monoclinic HfO2 (P21/c), B on Hf's site, net spin 2 μB at charge +1 and 1 μB at charge 0 by DD-r²SCAN (remark: it has rearranged away from the named sites; the same atoms are lower as another defect; such values missed their lab check) → E_em for electron capture at q = +1 (vertical, if radiative) 4.22 eV